First-principles data

orthorhombic AlAuMoTi (Pmmm, no. 47) / SevenNet-0 (machine-learned potential) / polycrystalline shear modulus in the Voigt-Reuss-Hill approximation 34.58 GPa / Young's modulus (Voigt–Reuss–Hill average) 96.48 GPa / isotropic Poisson ratio (VRH) 0.395 / v_L (polycrystal) 4.549 km s⁻¹ / polycrystalline transverse sound velocity 1.893 km s⁻¹ / Debye temperature (elastic) 254.0 K
trigonal Sr2H3Br (P-3m1, no. 164) / PET-OMat-S (machine-learned potential) / polycrystalline shear modulus in the Voigt-Reuss-Hill approximation 20.92 GPa / Young's modulus (Voigt–Reuss–Hill average) 52.29 GPa / elastic tensor component C11 69.08 GPa / elastic tensor component C12 27.54 GPa / elastic tensor component C13 14.14 GPa / elastic tensor component C33 65.18 GPa
orthorhombic IrB2 (Pmmn, no. 59) / MACE-MPA-0 (machine-learned potential) (remark: doubtful: it relaxed to a cell whose proportions differ from the given one's by over 8%) / polycrystalline shear modulus in the Voigt-Reuss-Hill approximation 122.6 GPa / Young's modulus (Voigt–Reuss–Hill average) 321.6 GPa / isotropic Poisson ratio (VRH) 0.312 / v_L (polycrystal) 5.967 km s⁻¹ / polycrystalline transverse sound velocity 3.121 km s⁻¹ / Debye temperature (elastic) 492.4 K
tetragonal TaLuO4 (I-4m2, no. 119) / DFT (LDA) (remark: doubtful: the cell is unstable against strain in DFT) / polycrystalline shear modulus in the Voigt-Reuss-Hill approximation 42.13 GPa / Young's modulus (Voigt–Reuss–Hill average) 117.5 GPa / elastic tensor component C11 385.3 GPa / elastic tensor component C12 107.2 GPa / elastic tensor component C13 136.9 GPa / elastic tensor component C33 205.8 GPa
CaIn2PbI6 (R3) / DFT (PBEsol) / polycrystalline shear modulus in the Voigt-Reuss-Hill approximation 3.87 GPa / Young's modulus (Voigt–Reuss–Hill average) 10.85 GPa / elastic tensor component C11 23.97 GPa / elastic tensor component C12 17.98 GPa / elastic tensor component C13 15.53 GPa / elastic tensor component C33 19.12 GPa
rhombohedral Ti2CSb (R-3m, no. 166) / PET-OMat-S (machine-learned potential) / polycrystalline shear modulus in the Voigt-Reuss-Hill approximation 49.74 GPa / Young's modulus (Voigt–Reuss–Hill average) 131.7 GPa / elastic tensor component C11 203.3 GPa / elastic tensor component C12 102.6 GPa / elastic tensor component C13 70.17 GPa / elastic tensor component C33 226.6 GPa
tetragonal TiBaN2 (P4/nmm, no. 129) / optPBE-vdW / polycrystalline shear modulus in the Voigt-Reuss-Hill approximation 47.25 GPa / Young's modulus (Voigt–Reuss–Hill average) 123.3 GPa / elastic tensor component C11 180.6 GPa / elastic tensor component C12 131.2 GPa / elastic tensor component C13 58.92 GPa
Hf2ZrRh (P4/mmm) / PET-MAD-S 1.6 (machine-learned potential) / polycrystalline shear modulus in the Voigt-Reuss-Hill approximation 43.83 GPa / Young's modulus (Voigt–Reuss–Hill average) 115.4 GPa / elastic tensor component C11 164.0 GPa / elastic tensor component C12 93.89 GPa / elastic tensor component C13 80.63 GPa / elastic tensor component C33 122.4 GPa
orthorhombic MoTa2Si6 (C222, no. 21) / PET-OMat-S (machine-learned potential) / polycrystalline shear modulus in the Voigt-Reuss-Hill approximation 134.3 GPa / Young's modulus (Voigt–Reuss–Hill average) 326.4 GPa / isotropic Poisson ratio (VRH) 0.215 / v_L (polycrystal) 6.764 km s⁻¹ / polycrystalline transverse sound velocity 4.077 km s⁻¹ / Debye temperature (elastic) 552.9 K
LaYGa2Ge2 (P-3m1) / PET-OMat-S (machine-learned potential) (remark: doubtful: this method may have relaxed the cell to another structure than the given one) / polycrystalline shear modulus in the Voigt-Reuss-Hill approximation 40.88 GPa / Young's modulus (Voigt–Reuss–Hill average) 100.2 GPa / elastic tensor component C11 125.3 GPa / elastic tensor component C12 36.60 GPa / elastic tensor component C13 39.23 GPa / elastic tensor component C33 79.09 GPa
Sr2AlFeO6 (Fm-3m) / hybrid DFT (HSE06) (remark: not the ground state) / polycrystalline shear modulus in the Voigt-Reuss-Hill approximation 117.0 GPa / Young's modulus (Voigt–Reuss–Hill average) 288.2 GPa / highest phonon frequency at q = 0 for the cell used in the calculation 776.8 cm⁻¹ / maximum local spin moment 2.681 μ_B / isotropic Poisson ratio (VRH) 0.231 / v_L (polycrystal) 7.792 km s⁻¹
rhombohedral LuTeF (R-3m, no. 166) / PET-MAD-S 1.6 (machine-learned potential) / polycrystalline shear modulus in the Voigt-Reuss-Hill approximation 29.55 GPa / Young's modulus (Voigt–Reuss–Hill average) 76.90 GPa / elastic tensor component C11 111.5 GPa / elastic tensor component C12 41.38 GPa / elastic tensor component C13 31.91 GPa / elastic tensor component C33 150.2 GPa